## PF3 adsorbed on Ru(0001) with an O precoverage of 9.8 nm⁻², lateral cell area: 1.02 nm²
rev-vdW-DF2 results
closest P(ads)–Ru(surf) contact: 2.28 angstrom
longest intra-adsorbate F-P bond length: 1.57 angstrom